| compound | case | method | remark | result |
|---|---|---|---|---|
| MoCl$_{2}$I$_{2}$ + HI → MoClI$_{3}$ + HCl (gas-phase protonolysis) | - | PW6B95-D3(BJ)//ωB97X-D3(BJ) | the same calculation in ωB97M-V missed its lab check on activation energies; part of the path wasn't followed, so the barrier may be higher | activation enthalpy at 298 K (from separated reactants, triplet path) 34.5 kJ/mol |
| TiSi$_{2}$(001) (Strukturbericht C54, clean surface) | Cl atom (bonded to Ti of the surface; one of 2 alike) of reacted MoOCl4 (split into Cl2Mo (on Si and Ti), O (on Si and Ti) and 2 × Cl (on Ti)), at a coverage of 0.64/nm² | r2SCAN ΔSCF on r2SCAN+rVV10 geometries | not checked against measurements; the thin slab distorts; the surface is metastable, as it has a lower form; other products may be lower | core-level Cl 2p3/2 binding-energy shift (relative to Cl bonded to Mo in gaseous MoOCl4, after adding the adsorbate-free surface's work function) -4.11 eV; initial-state part of the Cl 2p3/2 shift (relative to Cl bonded to Mo in gaseous MoOCl4, after adding the adsorbate-free surface's work function) -2.07 eV; final-state (screening) part of the Cl 2p3/2 shift (relative to Cl bonded to Mo in gaseous MoOCl4, after adding the adsorbate-free surface's work function) -2.04 eV |
| amorphous GaZnO_x (Ga/Zn = 5/1) | O atom (bonded to 2 Ga and 1 Zn; to 3 Ga and 1 Zn without the defect; 3.11 Å from the defect) at an O vacancy holding one H (charge +1; as H on metal; the missing O was bonded to 3 Ga; nearest metals Ga at 1.8 Å, Ga at 2.3 Å, Ga at 3.1 Å, Zn at 3.1 Å and Ga at 3.5 Å) | HSE06 on r2SCAN geometries | such values missed their lab check; a learned potential made the glass | quadrupole coupling C_Q of ¹⁷O 6.17 MHz |
| H interstitial in amorphous In-Ga-Zn-O (In:Ga:Zn = 2:3:1) | 174-atom supercell, sample 6, E$_{F}$ at the CBM, referenced to ½H$_{2}$ | DD-PBE0 | a learned potential made the glass; not checked against measurements | formation energy at the most stable site (charge +1) -0.59 eV |
| a free-standing (101) film of 8 cation layers cut from polar orthorhombic (Pca21) Hf0.5Zr0.5O2 | polar axis c, Hf and Zr in alternate planes, at +1.5% biaxial strain, with 1 × (OH⁻ added on the positive face and H⁺ added on the negative face) per 38 Å² cell | r2SCAN+rVV10 | not checked against measurements | change from the bulk in the spacing between cation layers 1 and 2 (counted from the polarization's positive face) -23.1 %; change from the bulk in the spacing between cation layers 2 and 3 (counted from the polarization's positive face) 8.9 %; change from the bulk in the spacing between cation layers 3 and 4 (counted from the polarization's positive face) -2.5 %; change from the bulk in the spacing between cation layers 4 and 5 (counted from the polarization's positive face) 1.7 %; change from the bulk in the spacing between cation layers 5 and 6 (counted from the polarization's positive face) -2.2 %; change from the bulk in the spacing between cation layers 6 and 7 (counted from the polarization's positive face) 5.5 % |
| beta-silicon nitride | complex of the nitrogen vacancy and an interstitial hydrogen atom (V$_\text{N}$–H$_\text{i}$), N sublattice position coordinated by 3 Si atoms, mean separation 1.74 Å, total spin magnetization 1 μB (charge state -1), 0 μB (charge state -2), metastable state of the -2 defect | DD-r2SCAN | one charge is never the lowest (negative U); such values missed their lab check | emission width at 0 K (electron capture at charge -1) 0.64 eV; emission width at 0 K (hole capture at charge -2) 0.61 eV |
| the reaction H2* → 2 H* on Ir(211) precovered with 14.6 F per nm² | 1.09 nm² cell | r2SCAN+rVV10//rev-vdW-DF2 | the same calculation in rev-vdW-DF2 missed its lab check on clean surfaces' barriers; the layer has a lower arrangement that the search missed; the layer rearranges into a higher form than its reference, and a lower one may exist; getting through the layer probably has a higher barrier; the clean surface's value is doubtful; it binds differently on the clean surface; the top lies below the separated reactants or products | energy of the transition state less that on the clean surface, both relative to the gas -0.18 eV |
| hydroxylated α-cristobalite SiO$_{2}$(101) (single silanols, 4.9 OH/nm²) | band of the antisymmetric C-H stretch of CH3 bonded to N (the higher in wavenumber of 2 such; 6 modes per cell) at the reacting site after the step Ge-O-H* + Hf(NMe2)4 → Ge-O-Hf(NMe2)3* + HNMe2 (earlier: GeCl4 binds at O-H and loses Cl as HCl, then H2O replaces the grafted group's Cl with OH, releasing HCl (three times)), slab model with a cell area of 1.6 nm² | rev-vdW-DF2 | not checked against measurements; the product may have lower forms | infrared intensity (per cell, field normal to the surface) 22 km/mol |